Simulation summary

Calculations on Gd2CF2 in P-3m1 with HSE06 yield a calculated smallest direct gap of 1.89 eV and a crystal density of 7.78 g cm⁻³. With r²SCAN0, we obtain for MgHfF6 in #149 an atomic volume of 13 Å³/atom. Calculations on YAlCl6 in #149 with r²SCAN+rVV10 yield a crystal density of 2.60 g cm⁻³ and a cohesive energy (E_coh) of 4.24 eV atom⁻¹. With PBEsol, we obtain for barium arsenide (Ba3As2) in #122 an atomic volume of 36 Å³/atom. Calculations on LiCoPdF6 in #12 with r2SCAN (remark: the magnetic order is undecided) yield a maximum magnetic moment on an individual atom of 2.72 μB, a magnetic polarization J of 0.00 T and an energy gain of the FM state over the most stable alternative spin configuration of -1 meV per magnetic atom. Calculations on Rb2CuFeF6 in I4/mmm with r²SCAN+U yield a maximum magnetic moment on an individual atom of 3.97 μB and a magnetic polarization J of 0.00 T. With r2SCAN, we obtain for TlAgCdS2 in #119 a formation energy of -0.4 eV atom⁻¹. Calculations on Dy3SnC in #221 with r²SCAN+rVV10 yield a formation energy of -0.8 eV atom⁻¹.